Formula & Case & Theory & Remark & Result \\
\hline
CdTe (F-43m) with I on 3.12% of the Te sites (4.5×10²⁰ cm⁻³) & periodic array of neutral dopants, at the undoped r2SCAN+rVV10 lattice, no spin-orbit coupling & LAK on r²SCAN geometries & the same calculation in HSE06 missed its lab check & calculated bandgap shift of the undoped host with the same number of added electrons and a uniform compensating background -0.004 eV \\
Ca-substituted InSb (F-43m, 3.12% Ca occupancy on the In site, 4.5×10²⁰ cm⁻³) & periodic array of neutral dopants, at the undoped r2SCAN+rVV10 lattice, no spin-orbit coupling & TASK on r²SCAN geometries & the same calculation in HSE06 missed its lab check & calculated band-gap change ΔE$_g$ for jellium hole doping of the pure host to the same carrier concentration 0.003 eV; blue shift of the absorption edge of the undoped host at the same hole concentration in jellium 0.410 eV; hole optical effective mass (undoped host, same hole concentration, jellium background) 0.364 mₑ; ħω_p (unscreened, undoped host with jellium background, equal hole density) 1.31 eV \\
Si-substituted BP (F-43m, 1.56% Si occupancy on the B site, 6.7×10²⁰ cm⁻³) & periodic array of neutral dopants, at the undoped r2SCAN lattice, no spin-orbit coupling & r2SCAN meta-GGA & the same calculation in HSE06 missed its lab check & calculated bandgap shift of the undoped host with the same number of added electrons and a uniform compensating background -0.005 eV; electron optical mass in the jellium-doped pure host at equal carrier density 0.376 mₑ; intraband plasma frequency of the pure host at equal electron doping with a homogeneous neutralizing background 1.57 eV \\
wurtzite CdS (P63mc) with Br on 6.25% of the S sites (1.2×10²¹ cm⁻³) & periodic array of neutral dopants, at the undoped r2SCAN+rVV10 lattice, no spin-orbit coupling & r2SCAN meta-GGA & the same calculation in HSE06 missed its lab check & calculated bandgap shift of the undoped host with the same number of added electrons and a uniform compensating background -0.037 eV; increase in the optical gap ΔE$_g$,opt (undoped host, equal electron density in jellium) 1.548 eV; electron optical mass in the jellium-doped pure host at equal carrier density 0.507 mₑ; intraband plasma frequency of the pure host at equal electron doping with a homogeneous neutralizing background 1.84 eV \\
La-substituted ZnO (P63mc, Zn-site dopant fraction 1.39%, dopant density 5.9×10²⁰ cm⁻³) & periodic array of neutral dopants, at the undoped r2SCAN lattice, no spin-orbit coupling & r2SCAN meta-GGA & the same calculation in HSE06 missed its lab check & calculated bandgap shift of the undoped host with the same number of added electrons and a uniform compensating background -0.012 eV; increase in the optical gap ΔE$_g$,opt (undoped host, equal electron density in jellium) 0.947 eV; electron optical mass in the jellium-doped pure host at equal carrier density 0.395 mₑ; intraband plasma frequency of the pure host at equal electron doping with a homogeneous neutralizing background 1.43 eV \\
AlN (hexagonal, P63mc) with 2.78% O occupancy on the N site (1.3×10²¹ cm⁻³) & periodic array of neutral dopants, at the undoped r2SCAN lattice, no spin-orbit coupling & r2SCAN meta-GGA & the same calculation in HSE06 missed its lab check & calculated bandgap shift of the undoped host with the same number of added electrons and a uniform compensating background -0.020 eV \\
I-substituted ZnSe (F-43m, 1.56% I occupancy on the Se site, 3.4×10²⁰ cm⁻³) & periodic array of neutral dopants, at the undoped r2SCAN lattice, no spin-orbit coupling & r2SCAN meta-GGA & the same calculation in HSE06 missed its lab check & calculated bandgap shift of the undoped host with the same number of added electrons and a uniform compensating background -0.008 eV; increase in the optical gap ΔE$_g$,opt (undoped host, equal electron density in jellium) 0.947 eV; electron optical mass in the jellium-doped pure host at equal carrier density 0.300 mₑ; intraband plasma frequency of the pure host at equal electron doping with a homogeneous neutralizing background 1.26 eV \\